crystal; space group; theory; result
CsSO3F; R3m; DFT-HSE06; "calculated Eg (direct) 6.85 eV; ρ 2.94 g/cm³; energy relative to competing phases 18 meV per atom"
K3LuCl6; R-3; DFT-PBE; formation energy -2.2 eV atom⁻¹